DFT results

At the PET-OMat-S (machine-learned potential) level, Hf2V3Ni [R-3m] (on the lattice of Ta2V3Ni) shows a lowest Γ-point phonon frequency excluding acoustic modes (imaginary reported as negative) of 128.6 cm-1.